Simulation summary

a free-standing ZrO2 slab (parent phase: tetragonal P42/nmc, orientation: (101), cation layers: 5) ((a, b, c) = (3.6, 3.6, 5.2) Å for indexing, bare slab in a (2 × 1) simulation cell) was studied in one-shot HSE06 on r2SCAN+rVV10 orbitals and geometries (remark: this method missed its lab check; the k-mesh can miss a band edge), where its bulk-referenced ionization potential (average of the two surfaces) equals 8.29 eV.
a freestanding Hf0.5Zr0.5O2 membrane with (-111) faces and 5 cation layers, derived from the monoclinic P21/c polymorph (hafnium planes alternating with zirconium planes, each surface having 4 oxygen atom(s) per 44 Å² cell replaced with 2 fluorine atoms apiece) was studied in one-shot HSE06 on r2SCAN+rVV10 orbitals and geometries (remark: this method missed its lab check; the k-mesh can miss a band edge), where its bulk-referenced ionization potential on the side with the higher vacuum level equals 10.65 eV and its bulk-based ionization potential (IP) of the surface with lower E_vac equals 10.60 eV.